DFT results

BiCrBr6 (C2); HSE; reciprocal of the direction-averaged inverse hole effective mass 2.232 m_e; maximum local spin moment 3.023 Bohr magnetons
YGa6As7 (R3m); r²SCAN; reciprocal of the direction-averaged inverse hole effective mass 0.200 m_e